Calculated properties

compound; symmetry; case; theory; remark; result
α-Al2O3(0001) with no adsorbates; -; "reaction WF5* → WF4* + F* (further dissociation; following WF6 → WF5* + F*; the grafted W is bonded to three O of the surface), 1.37 nm² slab cell"; r2SCAN+rVV10; the starting surface has a lower form; "W-F distance at the transition state (a bond that the reaction breaks) 2.54 Å; lower bound on the transition state's imaginary frequency 126 cm-1"
surface reaction CCHCHCC_ads → CHCHCC_ads + C_ads at the Al/Co-terminated (110) surface of CoAl; -; -; harmonic transition-state theory on r2SCAN+rVV10//rev-vdW-DF2; "the same calculation in rev-vdW-DF2 missed its lab check on barriers; the slab's lower magnetic state isn't used"; log10 of the backward rate constant in s⁻¹ (300 °C, per site at unit coverages) 2.1
reaction Ti(N(CH3)2)2Cl2* → Ti(CH3NCH2)(N(CH3)2)Cl2* + H* on Si-terminated C54-TiSi2(111) precovered with 8.8 Si per nm²; -; simulation cell of 1.36 nm² in the surface plane; r2SCAN+rVV10//rev-vdW-DF2; "the same calculation in rev-vdW-DF2 missed its lab check on clean surfaces' barriers; it binds differently on the clean surface"; energy of the transition state less that on the clean surface, both relative to the gas 0.61 eV
GaN(10-10) with one NH2 adsorbed at each top-layer Ga site and one H at each top-layer N site; -; "N atom (in C6H18HfN3; bonded to 2 C and Hf; one of 3 alike) of the adsorbed product of the step N-H* + Hf(NMe2)4 → N-Hf(NMe2)3* + HNMe2, θ = 1.01 nm⁻²"; r2SCAN ΔSCF on r2SCAN+rVV10 geometries; "not checked against measurements; the product may have lower forms"; "core-level N 1s binding-energy shift (relative to N bonded to 2 C and Hf in gaseous Hf(NMe2)4) -1.53 eV; initial-state part of the N 1s shift (relative to N bonded to 2 C and Hf in gaseous Hf(NMe2)4) -0.52 eV; final-state (screening) part of the N 1s shift (relative to N bonded to 2 C and Hf in gaseous Hf(NMe2)4) -1.01 eV"
reaction [Bi(C2H3O2)(H2O)6]²⁺ + C2H3O2⁻ ⇌ [Bi(C2H3O2)2(H2O)5]⁺ + H2O in aqueous solution; -; ligand, in any protonation state: acetate; PBE0-D3(BJ)/SMD//B3LYP-D4 with 12 explicit outer waters; "the same calculation in ωB97M-V/SMD missed its lab check; the method's mean absolute error on like measurements is 3.3 log units; a structure keeps a stray imaginary mode"; log10 of the binding constant at 25 °C 4.0
hydroxylated rutile SnO2(110), with 4.7 terminal OH and 4.7 bridging OH per nm²; -; "reaction O-In(acac)2* + H2O → O-In(OH)(acac)* + Hacac (co-reactant's ligand exchange; following O-H* + In(acac)3 → O-In(acac)2* + Hacac; the grafted In is bonded to one O and one OH of the surface), 1.29 nm² cell"; HSE06-D3(BJ)//r2SCAN+rVV10; "r2SCAN+rVV10 missed its lab check on barriers; a higher saddle may lie on the way; sensitive to the slab's thickness"; "activation barrier (from the adsorbed state) 0.66 eV; transition-state energy (relative to the separated reactants) -0.08 eV"
amorphous In-Ga mixed oxide with a molar In-to-Ga ratio of 1:5; -; "O atom (neighbours Ga at 1.89 Å (which has 4 O), Ga at 1.95 Å (5 O), Ga at 2.13 Å (5 O), In at 2.64 Å (6 O); 1.8 Å from the defect) at an O vacancy (charge +2; the missing O was bonded to 3 Ga; nearest metals Ga at 1.9 Å, Ga at 1.9 Å, Ga at 2.0 Å, Ga at 3.5 Å and Ga at 3.6 Å), 1 eV smearing, energy calibration from the experimental ZnO peak position"; r2SCAN with a full core hole; "such values missed their lab check; a learned potential made the glass"; "onset of the O K-edge absorption (where the cross-section reaches 0.25 Mb) 532.45 eV; centroid of the O K-edge absorption (over 528 to 548 eV) 538.31 eV; peak energy of the O K-edge absorption (1st of 3 peaks) 534.2 eV; peak energy of the O K-edge absorption (2nd of 3 peaks) 538.9 eV; peak energy of the O K-edge absorption (3rd of 3 peaks) 546.8 eV"
MgZnO2; Pmc21; interstitial P, an ordered alloy; HSE; this charge state isn't settled; "distance from the P atom to its nearest neighbour, O (charge +5) 1.53 Å; distance from the P atom to its nearest neighbour, O (charge +3) 1.58 Å; distance from the P atom to its nearest neighbour, O (charge +1) 1.58 Å; distance from the P atom to its nearest neighbour, O (charge 0) 1.58 Å; distance from the P atom to its nearest neighbour, O (charge -1) 1.70 Å"
a shorted capacitor of wurtzite Al0.67Sc0.33N (0001) between Pt(111) electrodes; -; 8 cation planes thick, ordered alloy with zigzag chains of the rarer cation, fcc Pt strained to fit the film, abrupt single-domain model, with Sc in place of all the outermost cations at its top interface, polarized away from the top interface, at the interface that the polarization points toward; r2SCAN+rVV10; not checked against measurements; "areal density of contacts from the film's Al to the electrode's Pt 10.9 per nm²; shortest length of contacts from the film's Al to the electrode's Pt 2.52 Å; mean length of contacts from the film's Al to the electrode's Pt 2.69 Å; areal density of contacts from the film's Sc to the electrode's Pt 14.5 per nm²; shortest length of contacts from the film's Sc to the electrode's Pt 2.70 Å; mean length of contacts from the film's Sc to the electrode's Pt 3.15 Å"
calcium-doped ZnS, rocksalt phase, doping level 25% of cation sites; -; zero stress, one Zn36Ca12S48 special quasirandom structure (SQS); r2SCAN+rVV10; -; "mean Bader charge of Zn 1.00 e; mean Bader charge of Ca 1.50 e; mean Bader charge of S -1.12 e"
lattice diffusion of Hf in Ir; -; -; RPBE; the same calculation in r2SCAN missed its lab check; "energy of the substitutional Hf above the most stable state of Hf there 0.00 eV; energy of the pair of substitutional Hf and a vacancy on Ir sites above the most stable state of Hf there 1.42 eV"
amorphous InGaZnO4 with 6.9 OH/nm²; -; "band of the bend of OH bonded to two Zn (mixed with the Mo-O stretch of O bonded to Ga and Mo; the 2nd highest in wavenumber of 3 such; one mode per cell) at the reacting site before the step O-MoO2Cl* + H2O → O-MoO2(OH)* + HCl (earlier: MoO2Cl2 binds at O-H and loses Cl as HCl), lateral cell size 1.2 nm²"; r2SCAN+rVV10; "such values missed their lab check in r2SCAN+rVV10; one small patch, and a learned potential made the glass"; "harmonic wavenumber 819 cm-1; harmonic wavenumber with D in place of H 616 cm-1"
amorphous SiO2 with 4.1 OH/nm²; -; "band of the O-H stretch of hydrogen-bonded OH bonded to Si (the 3rd highest in wavenumber of 3 such; one mode per cell) at the reacting site before the step O-H* + (O)2Hf(NEtMe)2* → (O)3Hf(NEtMe)* + HNEtMe (earlier: Hf(NEtMe)4 binds at O-H and loses NEtMe as HNEtMe, then the grafted group loses NEtMe as HNEtMe to another O-H), lateral cell size 1.5 nm²"; r2SCAN+rVV10; "such values missed their lab check in r2SCAN+rVV10; one small patch, and a learned potential made the glass; rough for a hydrogen-bonded group"; anharmonic wavenumber (Morse estimate) 3178 cm-1
HfO2; Pca21; Ti on Hf's site next to Zr on Hf's site, charge -2, spin 1, about C1 symmetry, nucleus: Zr with 7 O at 2.03 to 2.35 Å, part of the defect, 3.67 Å from the atom with the most spin; PBEsol on HSE06 geometries; "hardly checked against measurements for such a metal; the electron may be partly the host's own; the isotropic part lacks core polarization"; axial ⁹¹Zr hyperfine coupling b (A∥ = a + 2b) -0.39 MHz
ordinary Si-O bond in the near-interface region of a-HfO2 on a-SiO2, model 2; -; 0.7 Å into the amorphous SiO2 from interface 1, total charge 0, reaction: Si-O + H2 → Si-H + H-O; HSE06 + transition-state theory with a kT/h prefactor; "one path at one site in one model; not checked against measurements"; "log10 of the zero-point-corrected forward rate per second (at 125 °C) -22.7; log10 of the zero-point-corrected forward rate per second (at 400 °C) -7.9; log10 of the zero-point-corrected reverse rate per second (at 125 °C) 5.6; log10 of the zero-point-corrected reverse rate per second (at 400 °C) 8.8"
wurtzite AlN; -; H_i–Y_Al complex, charge 0, spin 1/2, about Cs symmetry, nucleus: Al with 4 N at 1.87 to 1.89 Å, 4.08 Å from the atom with the most spin; HSE; this charge is never the stable one; "quadrupole coupling eQVzz/h of ²⁷Al -1.81 MHz; field-gradient asymmetry η 0.12; net spin on the atom (in its Voronoi cell) 0.006 electrons; net s spin on the atom (in its PAW sphere) 0.002 electrons; net p spin on the atom (in its PAW sphere) 0.003 electrons; net d spin on the atom (in its PAW sphere) 0.001 electrons"
diamond-cubic Ge; Fd-3m; S on Ge's site next to interstitial O, in its lowest form at each charge; r²SCAN; -; "relaxation volume (charge +1, Fermi level at the valence band top) 18.7 Å³; relaxation volume (charge +1, Fermi level at the conduction band bottom) 26.1 Å³; slope of the formation energy with tensile biaxial strain in the (001) plane (charge +1, Fermi level at the valence band top, minimum over orientations) -120 meV/%; slope of the formation energy with tensile biaxial strain in the (001) plane (charge +1, Fermi level at the valence band top, maximum over orientations) -104 meV/%; slope of the formation energy with tensile strain under uniaxial stress along [110] (charge +1, Fermi level at the valence band top, minimum over orientations) -127 meV/%; slope of the formation energy with tensile strain under uniaxial stress along [110] (charge +1, Fermi level at the valence band top, maximum over orientations) 9 meV/%"
Ta(CH3)3Cl2 adsorbed on Al-terminated Al3Ta(110) with 17.2 × 10¹⁴ atoms/cm² of predeposited Al; -; simulation cell of 1.4 nm² in the surface plane; rev-vdW-DF2; -; "Ta-C bond length within the adsorbate 2.15 Å; longest Ta-Cl bond length within the adsorbate 2.34 Å"
zinc-blende ZnS; -; Vac_Zn–Ag_Zn complex, ground-state structure at each charge state q; HSEsol; not checked against measurements; "lowest principal value of the elastic dipole (positive if it expands the crystal) (charge -1, Fermi level at the valence band top) -5.3 eV; middle principal value of the elastic dipole (positive if it expands the crystal) (charge -1, Fermi level at the valence band top) 3.3 eV; highest principal value of the elastic dipole (positive if it expands the crystal) (charge -1, Fermi level at the valence band top) 4.2 eV"
gas-phase ligand exchange TaH3Cp2 + Zn(C2H5)2 → TaH2(C2H5)Cp2 + ZnH(C2H5); -; -; r2SCAN-D4//ωB97X-D3(BJ); not checked against measurements; reaction enthalpy at 298 K 43.5 kJ/mol
a-InGaZnO (In:Ga:Zn = 5:1:6); -; "O atom (bonded to 4 Zn; 2.91 Å from the defect) at an O vacancy with one H 2.5 Å away (charge -1; as H on metal; the missing O was bonded to 2 In and 2 Zn; the metals nearest to the vacant site are In at 1.6 Å, In at 1.9 Å, In at 2.5 Å, Zn at 2.5 Å and Zn at 2.8 Å)"; r²SCAN; "such values missed their lab check; a learned potential made the glass; it may ionize in a larger cell; metals trap two of the electrons, and in HSE06 such forms are almost never as stable as charge +1; includes a lasting rearrangement of the glass"; "quadrupole coupling C_Q of ¹⁷O -1.27 MHz; field-gradient asymmetry η 0.48"
Be interstitial in hydrogenated amorphous silicon nitride (a-SiN:H, 20 at.% H); -; q = +2, E_F = E_g/2 above the VBM, average of the lowest-energy sites of all cells; r2SCAN+rVV10 on r2SCAN geometries; "not checked against measurements; the glass is a bond-switching model"; "solution energy (against bulk Be) 0.67 eV; solution energy (against a free Be atom) -3.21 eV"
amorphous Ga-Zn mixed oxide with a molar Ga-to-Zn ratio of 5:1; -; "O atom (of a hydroxyl; neighbours Ga at 1.84 Å (which has 4 O), Ga at 1.95 Å (5 O); H at 0.977 Å; 0.98 Å from the defect) at interstitial H (charge +1; as a hydroxyl; nearest metals Ga at 2.4 Å, Ga at 2.4 Å, Ga at 2.8 Å, Zn at 2.9 Å and Ga at 3.0 Å), 1 eV smearing, energy calibration from the experimental ZnO peak position"; r2SCAN with half a core hole; "such values missed their lab check; a learned potential made the glass"; "onset of the O K-edge absorption (where the cross-section reaches 0.25 Mb) 534.79 eV; centroid of the O K-edge absorption (over 528 to 548 eV) 540.73 eV; peak energy of the O K-edge absorption (1st of 3 peaks) 539.0 eV; peak energy of the O K-edge absorption (2nd of 3 peaks) 542.5 eV; peak energy of the O K-edge absorption (3rd of 3 peaks) 547.0 eV"
Si(110), with one F on each top Si atom; -; "etch step (*Si)(*SiF)SiF2 + H2O(g) → (*Si)SiF2(OH) + *SiHF (H2O breaking the Si-Si chain bond; once the site has reacted with 1 F2), 1.25 nm² cell"; r2SCAN+rVV10; this method missed its lab check on barriers; "activation barrier (from the adsorbed state) 1.57 eV; transition-state energy (relative to the separated reactants) 1.04 eV; reverse barrier 1.95 eV"